{"compound": "La2SSe3Tl2", "space_group": "No. 156", "method": "GGA-PBEsol", "direction-averaged hole mass m_h (harmonic mean) [m_e]": 0.358, "arithmetic mean of the Voigt and Reuss shear moduli [GPa]": 18.95, "polycrystalline Young's modulus (Hill) [GPa]": 49.25, "second-order elastic constant C11 [GPa]": 66.81, "second-order elastic constant C12 [GPa]": 29.62}
{"compound": "CsHgNaS2", "space_group": "No. 119", "method": "r²SCAN", "direction-averaged hole mass m_h (harmonic mean) [m_e]": 0.618}
{"compound": "Cs3IO", "space_group": "No. 221", "method": "WC", "direction-averaged hole mass m_h (harmonic mean) [m_e]": 0.915}
{"compound": "Cl4In2Zn", "space_group": "No. 12", "method": "rVV10", "direction-averaged hole mass m_h (harmonic mean) [m_e]": 1.058, "arithmetic mean of the Voigt and Reuss shear moduli [GPa]": 8.02, "polycrystalline Young's modulus (Hill) [GPa]": 21.11, "Hill-averaged Poisson ratio": 0.316}
{"compound": "Ag2InLaO4", "space_group": "No. 164", "method": "GGA-PBEsol", "remark": "doubtful", "direction-averaged hole mass m_h (harmonic mean) [m_e]": 2.975}
{"compound": "AgAu2PS4", "space_group": "No. 121", "method": "r²SCAN", "remark": "doubtful", "direction-averaged hole mass m_h (harmonic mean) [m_e]": 1.304}
{"compound": "InLiPdTi", "space_group": "No. 216", "method": "BEEF-vdW", "direction-averaged hole mass m_h (harmonic mean) [m_e]": 1.067, "arithmetic mean of the Voigt and Reuss shear moduli [GPa]": 48.62, "polycrystalline Young's modulus (Hill) [GPa]": 125.3, "second-order elastic constant C11 [GPa]": 131.2, "second-order elastic constant C12 [GPa]": 82.79}
{"compound": "BiLaLi2Te4", "space_group": "No. 10", "method": "BEEF-vdW", "remark": "doubtful", "direction-averaged hole mass m_h (harmonic mean) [m_e]": 0.313}
{"compound": "Cs2ZnSi", "space_group": "Cmcm", "method": "MS-B86bl", "direction-averaged hole mass m_h (harmonic mean) [m_e]": 0.845}
{"compound": "BBa2HN2", "space_group": "No. 166", "method": "HLE17", "direction-averaged hole mass m_h (harmonic mean) [m_e]": 2.104}
{"compound": "Li2LuS4Y", "space_group": "No. 119", "method": "SCAN+rVV10", "direction-averaged hole mass m_h (harmonic mean) [m_e]": 0.582, "mixing enthalpy with respect to I41/amd LiLuS2 and I41/amd LiYS2 [meV/atom]": 3.249}
{"compound": "Ba5MgS6", "space_group": "No. 12", "method": "r2SCAN+D3(BJ)-ATM", "direction-averaged hole mass m_h (harmonic mean) [m_e]": 0.625}
{"compound": "ClH2LuSe2", "space_group": "No. 11", "method": "mBJ", "remark": "doubtful", "direction-averaged hole mass m_h (harmonic mean) [m_e]": 0.822}
{"compound": "As3B7P2Sb2", "space_group": "No. 160", "method": "TASK", "direction-averaged hole mass m_h (harmonic mean) [m_e]": 0.253}
{"compound": "InLiSe4Zn2", "space_group": "No. 121", "method": "GGA-PBEsol", "direction-averaged hole mass m_h (harmonic mean) [m_e]": 0.313, "arithmetic mean of the Voigt and Reuss shear moduli [GPa]": 19.81, "polycrystalline Young's modulus (Hill) [GPa]": 52.21, "second-order elastic constant C11 [GPa]": 62.17, "second-order elastic constant C12 [GPa]": 39.44}
{"compound": "Cd4S6SeZn3", "space_group": "No. 160", "method": "r²SCAN", "direction-averaged hole mass m_h (harmonic mean) [m_e]": 0.487}
{"compound": "Be2SeS", "space_group": "Cmmm", "method": "WC", "direction-averaged hole mass m_h (harmonic mean) [m_e]": 0.584, "arithmetic mean of the Voigt and Reuss shear moduli [GPa]": 39.58, "polycrystalline Young's modulus (Hill) [GPa]": 102.0, "highest Γ-point phonon frequency of the simulation cell [cm⁻¹]": 592.0, "mixing enthalpy with respect to P42/mnm BeS and P42/mnm BeSe [meV/atom]": 6.544, "Hill-averaged Poisson ratio": 0.288}
{"compound": "Pb6S2Se3Te", "space_group": "No. 38", "method": "TPSS", "direction-averaged hole mass m_h (harmonic mean) [m_e]": 0.259}
{"compound": "Br3Cl2NbRb2Se", "space_group": "No. 42", "method": "GGA-PBEsol", "remark": "doubtful", "direction-averaged hole mass m_h (harmonic mean) [m_e]": 1.168}
{"compound": "Ba2MgS3", "space_group": "P-3m1", "method": "vdW-DF-C09", "direction-averaged hole mass m_h (harmonic mean) [m_e]": 0.488}
{"compound": "Cu2MgS2SiTe2", "space_group": "No. 5", "method": "EV93", "remark": "doubtful", "direction-averaged hole mass m_h (harmonic mean) [m_e]": 0.571}
{"compound": "Al2Ga3InP6", "space_group": "No. 8", "method": "r2SCAN+SOC", "direction-averaged hole mass m_h (harmonic mean) [m_e]": 0.289}
{"compound": "Cd2InNaSe4", "space_group": "No. 121", "method": "r²SCAN", "direction-averaged hole mass m_h (harmonic mean) [m_e]": 0.388, "highest Γ-point phonon frequency of the simulation cell [cm⁻¹]": 209.7}
{"compound": "Al4ZrSiO10", "space_group": "Amm2", "method": "MN15-L", "direction-averaged hole mass m_h (harmonic mean) [m_e]": 1.276}